Computed values

compound & space group & case & method & remark & result \\
\hline
(CN)_Te in free-standing monolayer 2H-MoTe$_2$ & - & - & HSE06 hybrid DFT & such sites, shapes and spins missed their lab check & total spin magnetization for charge state +1 0.0 Bohr magnetons \\
clean InN (10-10) & - & reaction Mg (adatom) + In (top layer) → Mg (top layer) + In (adatom) (an adatom's exchange into the top layer), 1.61 nm² cell & r2SCAN+rVV10 & not checked against measurements & reaction barrier 0.82 eV; reverse barrier from an intermediate 1.65 eV \\
RuAl (ruthenium aluminide) & Pm-3m & point defect Cl$_{i}$, most stable site, Cl next to 2 Al and 4 Ru, Cl taken from Cl2 gas & r2SCAN meta-GGA & not checked against measurements & dissolution energy neglecting zero-point vibrations 4.62 eV; solution energy E$_{sol}$ including zero-point energy 4.67 eV \\
amorphous SiO$_2$ film surface with an areal OH density of 4.1/nm² & - & tricarbonyl(trimethylenemethane)ruthenium adsorbed on a full inhibitor layer of butanoic acid (bound by nPrCOOH + OH* → C4H7O2* + H2O; 3.4 per nm²), 1.45 nm² cell & transition-state theory on r2SCAN+rVV10 & not checked against measurements; one patch of a glass that a learned potential made; the slab has a lower form; with estimated vibrations & Arrhenius activation energy for molecular desorption (250 °C) 0.58 eV; log10 of the prefactor of molecular desorption in s⁻¹ at 250 °C 17.6; lg(k$_{des}$/s⁻¹), molecular desorption, T = 150 °C 10.6; lg(k$_{des}$/s⁻¹), molecular desorption, T = 250 °C 11.9; lg(k$_{des}$/s⁻¹), molecular desorption, T = 350 °C 12.8 \\
Y on Mo's site beside a vacancy of S in free-standing monolayer 2H-MoS2 & - & - & HSE06 hybrid DFT & a charge is only barely stable & q$_{max}$ (stable charge states) 1 e; lowest thermodynamically stable charge state -2 e \\
ZnO in the P63mc structure containing 8.8×10²⁰ hafnium impurities per cubic centimeter on 2.08% of the zinc lattice positions & - & periodic array of neutral dopants, at the undoped r2SCAN lattice, no spin-orbit coupling & LAK on r2SCAN geometries & the same calculation in HSE06 missed its lab check & calculated E$_g$(doped) − E$_g$(undoped), taken between host-like band edges -0.025 eV \\
diamond cubic silicon & - & v$_{Si}$–Li$_{i}$ pair, net spin 2 μB at charge -1 and 1 μB at charge -2 & HISS & the spin is unsure & offset ΔQ of the potential energy curve minima for charge states -1 and -2 1.74 amu^½ Å; maximum ionic displacement between the -1 and -2 charge states 0.23 Å \\
freestanding (001)-oriented ZrO$_2$ thin film 6 cation layers thick, cut from the ferroelectric orthorhombic Pca2_1 phase & - & polar axis c, 1×2 cell, with 2 × (OH⁻ added on the positive face and H⁺ added on the negative face), doped with 1 Ti for Zr per 53 Å² cell, dopants in the middle layers & r2SCAN on r2SCAN+rVV10 geometries & not checked against measurements; sensitive to the arrangement of H; its sign can depend on which middle layer the dopants took & E$_{vac}$ offset change vs. undoped film (P+ face minus P− face) 0.04 eV \\
Al→Rh substitution (Al in place of Rh) at the Σ3 (111)[1-10] symmetric tilt GB in CsCl-structure RhAl & - & one antisite atom per 0.61 nm² & GGA-PBEsol & not checked against measurements; the antisite atom relaxes over 1 Å off that site & impurity segregation energy at the most favourable site with respect to a substitutional lattice site in bulk RhAl (negative = exothermic) -1.84 eV \\
InGaZnO$_4$ (amorphous, low density, 5.53 g/cm³) & - & O atom (bonded to 2 In, 1 Ga and 1 Zn; 3.91 Å from the defect) at interstitial H (charge +1; as a hydroxyl; nearest metals Zn at 2.3 Å, Zn at 2.4 Å, In at 2.5 Å, Ga at 2.7 Å and Ga at 3.4 Å) & r2SCAN meta-GGA & not checked against measurements; a learned potential made the glass; without the cell's charged background, about 0.2 eV higher per unit of positive charge; with the core hole its sign may differ & O 1s binding energy shift in the initial-state approximation, relative to the O mean in the pristine film 0.68 eV; O 1s BE shift (initial state only, same atom, defective minus pristine) 0.50 eV \\
Cu3Au & Pm-3m & slip by 1/2[1-10] on (111), between atomic planes 2.19 Å apart, under 2% compressive biaxial strain in the plane & r2SCAN meta-GGA & - & magnitude of the slip vector 2.588 Å \\
amorphous In-Ga-Zn oxide (In:Ga:Zn = 5:1:3) & - & O atom (bonded to 3 In; 3.00 Å from the defect) (the lower in coupling of 2 such) at an O vacancy (charge 0; the missing O was bonded to 3 In and 1 Zn; nearest metals Zn at 1.6 Å, In at 2.0 Å, In at 2.2 Å, In at 2.4 Å and In at 3.6 Å) & HSE06 on r2SCAN geometries & such values missed their lab check; a learned potential made the glass; it may ionize in a larger cell & ¹⁷O quadrupole coupling constant (C_Q) 4.42 MHz \\
isolated neutral P–S diatomic system & - & lowest electronic state found, spin-unrestricted & scalar-relativistic MP2 & unlike r2SCAN's & net number of unpaired spins at a separation of 0.5 Å 1 \\
amorphous Al2O3 with 7.2 F per nm² & - & etch step *AlF + HCl(g) → *AlF-Cl + H (on 1 O) (HCl splitting its H-Cl bond), at a site with one Al that starts bonded to F at 1.78, O at 1.80, O at 1.88, O at 1.88 and O at 1.88 Å, 1.11 nm² cell & HSE06-D3(BJ)//r2SCAN+rVV10 & not checked against measurements; a lower path may exist; a surface atom is also pulled from its site; one patch of a glass that a learned potential made; one site of one small amorphous model; the surface is metastable, as it has a lower form & E$_a$ (from the adsorbed state) 0.44 eV; E(TS) − E(separated reactants) -0.23 eV; reverse activation energy 0.91 eV \\
TiAl & P4/mmm & antisite disorder, long-range order parameter 0.00, where 1 is ordered and 0 random & GGA-PBEsol & - & typical d$_{NN}$(Al–Al) 2.79 Å; typical distance d(Al–Ti) to the closest Ti atom 2.76 Å; typical d$_{NN}$(Ti–Ti) 2.78 Å \\
gas-phase reaction HfCl4 → HfCl3 + Cl & - & - & a collision-limit estimate on ωB97M-V//PBE0-D3(BJ) with Lindemann falloff & not checked against measurements & log₁₀ k$_{ub}$ (s⁻¹), upper bound at T = 300 °C and p(N$_2$) = 100 Pa -28.7 \\